First-principles data

PBEsol ΔSCF on r2SCAN+rVV10 geometries gives a surface W atom (bonded to 10 W, and to C and In of the adsorbate; level with the adsorbate-free surface's top heavy atom) beside the adsorbed product of the step InMe3 → InMe2* + Me* on clean (110) surface of tungsten (θ = 0.88 nm⁻²) (remark: its lab check passed, but had no case like this; the product may have lower forms) a binding energy of the W 4f7/2 photoemission line (zero at the Fermi level, calibrated using one measured line) of 31.26 eV and a W 4f7/2 CLS relative to the substrate component of -0.13 eV.